Calculated properties

When the (100) surface of Y2AlSi2 (yttrium aluminum silicide) [Immm] (slab thickness = 4.1 Å) is calculated with DFT (PBE) (remark: doubtful: it includes the strain energy of another functional's geometry), the surface energy γ is 1.28 J m⁻².

We ran DFT (PBEsol) on the (110) surface of rock-salt SrTe [Fm-3m] (4.7 Å film) and found that its surface energy γ is 0.54 J m⁻².

We ran DFT (PBE) on the (101) surface of ThCr2Si2-type Co2BaAs2 (slab thickness = 3.8 Å) and found that its surface energy γ is 0.85 J m⁻².

We ran DFT (PBEsol) on the (100) surface of PdNiGe2 (palladium nickel germanide) [Pmn2_1] (slab thickness = 7.1 Å) and found that its surface energy γ is 1.56 J m⁻².